Ti2Pd2In (space group P4/mbm, #127), (201) surface by DFT-r2SCAN (remark: on (201), nearest to Pd and Ti) => r2SCAN dissociative adsorption energy of CH4 (adjacent fragments) -0.26 eV
ErPdGa2 (space group Cmcm, #63), (010) surface by DFT-r2SCAN (remark: on (010), nearest to Er and Ga) => r2SCAN dissociative adsorption energy of CH4 (adjacent fragments) 0.53 eV
AgCd2GaSe2S2 (space group Cm, #8), (010) surface by DFT-r2SCAN (remark: on (010), C next to Ga, H to S) => r2SCAN dissociative adsorption energy of CH4 (adjacent fragments) 0.36 eV
La3RuPt2In3 (space group P-62m, #189), (11-21) surface by DFT-r2SCAN (remark: on the RuIn side of (11−21), nearest to Ru) => r2SCAN dissociative adsorption energy of CH4 (adjacent fragments) 0.25 eV
TiNi6Pt4ZnAl8 (space group I4/mmm, #139), (1110) surface by DFT-r2SCAN (remark: on (1 1 10), C next to Ti, H to Pt) => r2SCAN dissociative adsorption energy of CH4 (adjacent fragments) 0.20 eV
Zr2Ir2SnTe (space group P-4m2, #115), (112) surface by DFT-r2SCAN (remark: on (112), next to Ir and Zr) => r2SCAN dissociative adsorption energy of CH4 (adjacent fragments) -0.83 eV
double perovskite lanthanum magnesium titanate, (010) surface by DFT-r2SCAN (remark: on (010), C next to La and Mg, H to O) => r2SCAN dissociative adsorption energy of CH4 (adjacent fragments) 0.37 eV
Li4Ir7As6 (space group Im-3m), (211) surface by DFT-r2SCAN (remark: on (211), C next to Ir, H to Ir and Li) => r2SCAN dissociative adsorption energy of CH4 (adjacent fragments) -0.22 eV
DyCu4Ag (space group F-43m, #216), (111) surface by DFT-r2SCAN (remark: on the Dy side of (111), nearest to Cu and Dy) => r2SCAN dissociative adsorption energy of CH4 (adjacent fragments) 0.19 eV
DyMgCu4 (space group F-43m, #216), (311) surface by DFT-r2SCAN (remark: on the MgCu3 side of (311), C next to Cu and Dy, H to Cu, Dy and Mg) => r2SCAN dissociative adsorption energy of CH4 (adjacent fragments) -0.36 eV
ThNiGe2 (space group Cmcm, #63), (131) surface by DFT-r2SCAN (remark: on (131), C next to Th, H to Ni and Th) => r2SCAN dissociative adsorption energy of CH4 (adjacent fragments) 0.95 eV
CaHf31C16N16 (space group Cm, #8), (110) surface by DFT-r2SCAN (remark: on the CaHf7C3N5 side of (110), C next to Hf, H to C) => r2SCAN dissociative adsorption energy of CH4 (adjacent fragments) 0.14 eV
AlVO3 (space group R-3, #148), (01-12) surface by DFT-r2SCAN (remark: on (01−12), C next to V, H to O) => r2SCAN dissociative adsorption energy of CH4 (adjacent fragments) 0.44 eV
Co18Ni14IrCu7 (space group R3m), (0001) surface by DFT-r2SCAN (remark: on the IrCu3 side of (0001), C next to Ir, H to Cu and Ir) => r2SCAN dissociative adsorption energy of CH4 (adjacent fragments) 0.05 eV
Ca2NH (calcium nitride hydride) (space group Pnma, #62), (101) surface by DFT-r2SCAN (remark: on (101), C next to Ca, H to N) => r2SCAN dissociative adsorption energy of CH4 (adjacent fragments) -0.86 eV
HfRuTe (space group F-43m, #216), (110) surface by DFT-r2SCAN (remark: on (110), next to Hf and Ru) => r2SCAN dissociative adsorption energy of CH4 (adjacent fragments) -0.41 eV